{"formula": "Si(110)–H (one H per top Si atom) modified by 1.6 nm⁻² of added H", "case": "recoil ejection of H from the surface, topmost H, bonded to 1 surface Si atom, initial velocity along the outward normal, 1.25 nm² supercell, T = 0 K", "xc": "PBEsol on r2SCAN geometries", "remark": "the same calculation in r2SCAN missed its lab check on differences between elements' cohesive energies", "frozen-atom removal energy (to take neutral H far away with every atom frozen) [eV]": 3.65}
{"formula": "initially bare monoclinic HfO2(-111), then modified (O replaced by S: 0.8 per nm²)", "case": "recoil ejection of Hf from the surface, kick along the outward normal to the Hf atom, which has 5 Hf-O and 1 Hf-S bonds to the surface and lies 1.13 Å below the highest atom, 1.31 nm² cell at 0 K", "xc": "PBEsol on r2SCAN geometries", "remark": "not checked against measurements", "frozen-atom removal energy (to take neutral Hf far away with every atom frozen) [eV]": 23.57}